formula & space group & system & theory & result \\
\hline
LaYRe₂CSi₂ & Cm & - & r²SCAN & density of states within about 0.2 eV of the Fermi level 0.508 states/eV per atom \\
LaRu2Si & Cmcm & at 4 GPa & GGA-PBEsol & volume 18.1 Å³/atom \\